Formula & Symmetry & Case & Functional & Calculated E$_{gap}$ [eV] \\
\hline
trigonal ordered AlP$_{0.5}$As$_{0.5}$ & #156 & (11-20) plane strained biaxially by -4.5% & PBEsol & 0.61 \\